MnVWO6 (space group P-1, no. 2); r2SCAN+U; band-gap shift per unit pressure -26.2 meV/GPa; calculated derivative of the band gap with respect to ln V 3.02 eV; calculated hydrostatic deformation potential of the lowest direct gap (dE/d ln V) 2.86 eV; d ln M/d ln V 0.16; bulk modulus 115 GPa
Ba7Ti(BO3)6 (space group R-3, no. 148); r2SCAN; band-gap shift per unit pressure 24.8 meV/GPa; calculated derivative of the band gap with respect to ln V -1.64 eV; calculated hydrostatic deformation potential of the lowest direct gap (dE/d ln V) -1.68 eV; bulk modulus 66.2 GPa
PdSnS4 (space group C2/m, no. 12); r2SCAN+rVV10; band-gap shift per unit pressure -106 meV/GPa; calculated derivative of the band gap with respect to ln V 3.74 eV; bulk modulus 35.3 GPa
wolframite-type MnMoO4; r2SCAN+U; band-gap shift per unit pressure -35.7 meV/GPa; calculated derivative of the band gap with respect to ln V 4.54 eV; calculated hydrostatic deformation potential of the lowest direct gap (dE/d ln V) 5.18 eV; d ln M/d ln V 0.11; bulk modulus 127 GPa
Sb3AsS6 (space group Pmc21); r2SCAN+rVV10; band-gap shift per unit pressure -27.6 meV/GPa; calculated derivative of the band gap with respect to ln V 0.66 eV; calculated hydrostatic deformation potential of the lowest direct gap (dE/d ln V) 0.31 eV; bulk modulus 24.0 GPa
C7H14AgF3O3S4Si (space group P2_1, no. 4); r2SCAN+rVV10; band-gap shift per unit pressure -46.3 meV/GPa; calculated derivative of the band gap with respect to ln V 0.51 eV; calculated hydrostatic deformation potential of the lowest direct gap (dE/d ln V) 0.74 eV; bulk modulus 10.9 GPa
Zn3NF3 (space group Pm-3m, no. 221); r2SCAN; band-gap shift per unit pressure 27.3 meV/GPa; calculated derivative of the band gap with respect to ln V -3.93 eV; calculated hydrostatic deformation potential of the lowest direct gap (dE/d ln V) -8.49 eV; bulk modulus 144 GPa
Co2FeF6 (space group C2/m); r2SCAN+U; band-gap shift per unit pressure -30.5 meV/GPa; calculated derivative of the band gap with respect to ln V 2.92 eV; d ln M/d ln V 0.05; bulk modulus 95.7 GPa
Sr3ScIrO6 (space group R-3c); r2SCAN; band-gap shift per unit pressure 11.8 meV/GPa; calculated derivative of the band gap with respect to ln V -1.48 eV; calculated hydrostatic deformation potential of the lowest direct gap (dE/d ln V) -1.48 eV; bulk modulus 125 GPa
InGaF4 (space group C2/c, no. 15); r2SCAN; band-gap shift per unit pressure -145 meV/GPa; calculated derivative of the band gap with respect to ln V 5.89 eV; calculated hydrostatic deformation potential of the lowest direct gap (dE/d ln V) 5.89 eV; bulk modulus 40.7 GPa
Mg2In2Se5 (space group P-3m1, no. 164); r2SCAN+rVV10; band-gap shift per unit pressure 53.8 meV/GPa; calculated derivative of the band gap with respect to ln V -1.96 eV; calculated hydrostatic deformation potential of the lowest direct gap (dE/d ln V) -1.96 eV; bulk modulus 36.4 GPa
NaGdGeO4 (space group Pnma, no. 62); r2SCAN; band-gap shift per unit pressure 35.3 meV/GPa; calculated derivative of the band gap with respect to ln V -3.23 eV; calculated hydrostatic deformation potential of the lowest direct gap (dE/d ln V) -2.89 eV; d ln M/d ln V 0.02; bulk modulus 91.5 GPa
MnGe(SO4)3 (space group R3c); r2SCAN+U; band-gap shift per unit pressure 116 meV/GPa; calculated derivative of the band gap with respect to ln V -6.26 eV; calculated hydrostatic deformation potential of the lowest direct gap (dE/d ln V) -6.38 eV; d ln M/d ln V 0.00; bulk modulus 54.1 GPa
Cs2Mo3O10 (space group C2/c, no. 15); r2SCAN; band-gap shift per unit pressure -17.0 meV/GPa; calculated derivative of the band gap with respect to ln V 0.35 eV; calculated hydrostatic deformation potential of the lowest direct gap (dE/d ln V) 0.30 eV; bulk modulus 20.6 GPa
CuAlZrS4 (space group Imma, no. 74); r2SCAN; band-gap shift per unit pressure -26.2 meV/GPa; calculated derivative of the band gap with respect to ln V 2.35 eV; calculated hydrostatic deformation potential of the lowest direct gap (dE/d ln V) 2.35 eV; bulk modulus 89.7 GPa
CsRbBeF4 (space group P2_1/m, no. 11); r2SCAN; band-gap shift per unit pressure 252 meV/GPa; calculated derivative of the band gap with respect to ln V -5.23 eV; calculated hydrostatic deformation potential of the lowest direct gap (dE/d ln V) -5.42 eV; bulk modulus 20.7 GPa